DFT results

DFT-PBEsol run on cubic Si3C5 (P-43m, no. 215) finished: cell volume per atom = 9.3 Å3/atom
MACE-MPA-0 (machine-learned potential) run on monoclinic InAlO3 (indium aluminum oxide) (C2/m, no. 12), neutral point defect V_In, 30-atom supercell, elemental reference states finished: defect formation enthalpy ΔHf = 8.42 eV
DFT (LDA) run on trigonal Al2O3 (aluminum oxide) (P3121, no. 152), (0001) face, d_slab = 8.3 Å finished: ionization energy = 7.28 eV
DFT-PBEsol run on (110)-oriented B2 PdAl surface (Pm-3m, no. 221), d_slab = 8.6 Å finished: density of electronic states g(E) within roughly 0.2 eV on either side of the Fermi level = 0.387 states/eV per atom
DFT (LDA) run on hexagonal TiMoTe4 (titanium molybdenum telluride) (P-6m2, no. 187), point defect Sb_Mo, 1 in every 4 substituted (remark: doubtful: it includes the strain energy of another functional's geometry) finished: energy of substitution = 2.68 eV
HSE03 run on Na2LiRh3O6 (C2/m), neutral Rh-on-Na antisite, 36-atom cell finished: theoretical widest DOS gap near the Fermi level EF = 1.751 eV, theoretical ε(lowest unoccupied) − ε(highest occupied) = 1.751 eV, total magnetization of the cell = 2 μ_B, maximum local spin moment = 1.453 μ_B
PBEsol+D3(BJ) run on orthorhombic RbTlTe (rubidium thallium telluride) (Pnma, no. 62) finished: theoretical widest DOS gap near the Fermi level EF = 1.121 eV, theoretical ε(lowest unoccupied) − ε(highest occupied) = 1.121 eV
r²SCAN+D3(BJ) run on cubic intermetallic YTh3 (Pm-3m, no. 221) finished: density of electronic states g(E) within roughly 0.4 eV on either side of the Fermi level = 1.478 states/eV per atom
DFT-PBEsol run on trigonal HfZrVN3 (hafnium zirconium vanadium nitride) (P3m1, no. 156) (remark: doubtful: the cell's symmetry or starting geometry may have kept it from a lower structure) finished: density of electronic states g(E) within roughly 0.4 eV on either side of the Fermi level = 0.545 states/eV per atom
DFT-PBEsol run on (110)-oriented zinc-blende GaP surface (F-43m, no. 216), d_slab = 5.8 Å finished: electron affinity = 5.09 eV [experimental value: electron affinity 3.45 eV (single crystal, (110) face, cleaved surface, approximate preliminary value, photoemission)]
PET-OMat-S (machine-learned potential) run on (010)-oriented monoclinic ZnSiPAs surface (Cc, no. 9), d_slab = 7.7 Å finished: surface energy σ = 0.72 J m⁻²
DFT (r2SCAN) run on monoclinic Sc7InN8 (scandium indium nitride) (C2/m, no. 12), neutral point defect V_N (site 3 of 3), 32-atom supercell, elemental reference states (remark: doubtful: it includes the strain energy of another functional's geometry) finished: defect formation enthalpy ΔHf = 3.29 eV